Compound, Functional, Remark, Mass density [g/cm3], Elastic modulus [GPa], Mean coordination number (MCN), Average bond length [Å], Energy of formation from the elements [eV atom⁻¹]
amorphous Te0.53Ge0.27As0.2, r2SCAN+rVV10, a learned potential made the glass, 5.285, 22.113, 2.757, 2.620, 0.070